Compound  Space group  Case  Method  Remark  Result
cubic C (carbon)  Fd3̄m  C interstitial at the perfect 60° dislocation, Burgers vector 1/2⟨110⟩, line along ⟨110⟩, glide plane (111), core structure: glide set, with a 5/7 ring and its core atoms paired along the line, one defect per 10.1 Å of line  r2SCAN  this method missed its lab check in Si  E_b to the dislocation (E_b > 0 attractive), E_F − E_VBM = 0.06 eV 7.94 eV; E_b to the dislocation (E_b > 0 attractive), E_F − E_VBM = 3.38 eV 8.98 eV
interstitial-type O defect near the boundary of non-crystalline HfO₂ on non-crystalline InGaZn₄O₇  -  5.1 Å deep in a-InGaZn₄O₇ from interface 2, coordination 2 Ga + 2 Zn (q = 0), 2 Ga + 2 Zn (q = -2)  HSE06  one site in one model; a metastable level; the glass itself may hold the carrier; the defect moves or rebonds away from this site; this method missed its lab check  defect level (0/-1) above E_V of a-InGaZn₄O₇ 2.04 eV; (0/-1) charge transition level below the CBM of amorphous InGaZn₄O₇ 0.43 eV; defect level (0/-1) above E_V of a-HfO₂ 2.08 eV; (0/-1) charge transition level below the CBM of amorphous HfO₂ 3.48 eV